DFT results

isolated Ni adatom on Cu(100) under 3% biaxial compressive strain
functional: transition-state theory on PBEsol with r2SCAN+rVV10's prefactor
remark: not checked against measurements; the prefactor is assumed, and may be tenfold off
rate per path of the adatom exchange mechanism with a surface-layer atom at 25 °C: 6.3e-06 s⁻¹
rate per path of the adatom exchange mechanism with a surface-layer atom at 100 °C: 0.023 s⁻¹
rate per path of the adatom exchange mechanism with a surface-layer atom at 250 °C: 260 s⁻¹
rate per path of the adatom exchange mechanism with a surface-layer atom at 400 °C: 47000 s⁻¹